Formula; Space group; Functional; Activation energy for magnesium migration by the vacancy mechanism along the most favourable path, calculated with HSE06 [eV]
spinel MgSc2Se4; Fd-3m; a search for hops corrected in HSE06 (with a learned potential, which alone relaxed some or all structures); 0.44